Computed values

r2SCAN predicts that a Zn atom (bonded to 4 O; 2.70 Å from the defect) at interstitial H (charge -1; as a hydroxyl; nearest metals Ga at 2.2 Å, Ga at 2.3 Å, Ga at 2.6 Å, Zn at 2.7 Å and Ga at 2.8 Å) in amorphous phase of InGaZnO4 (270 K/ps quench) (remark: such values missed their lab check; a learned potential made the glass; metals trap two of the electrons, and in HSE06 such forms are almost never as stable as charge +1; includes a lasting rearrangement of the glass) has a ⁶⁷Zn C_Q of -30.0 MHz and a quadrupole asymmetry parameter η of 0.54.